compound & space group & system & theory & remark & result \\
\hline
SrLaSi2 & Cmcm & - & HSE & - & computed band gap 0.00 eV \\
Rb2HSeI & P21/m & - & TASK & doubtful & directional harmonic mean hole mass ⟨1/mh*⟩⁻¹ 2.854 m0 \\
MnHgSeTe & Cm & - & HSE & - & electron band mass 0.10 m0 \\
Li6SbO5I & F-43m & with the lattice vectors of Li6PO5I & GGA-PBEsol & - & lowest zone-center optical phonon frequency (negative if imaginary) 83.28 cm⁻¹; average ε∞ 3.813; direction-averaged n(0) 1.953; birefringence (ne − no) 0.000 \\